DFT results

BLYP gives zinc blende cadmium sulphide a longitudinal sound speed cl of 4.01 km/s, a transverse acoustic velocity of 2.02 km/s and a characteristic Debye temperature Θ of 221 K. Experimentally, CdS (P63mc) has a longitudinal speed of sound of 4.25 km/s (single crystal, low temperature, resonant Brillouin scattering). Experimentally, CdS (hexagonal, point group 6mm, P63mc) has a transverse speed of sound of 1800 m/s (single crystal, shear mode). Experimentally, CdS (wurtzite, P63mc) has a Debye temperature of 219 K (0 K).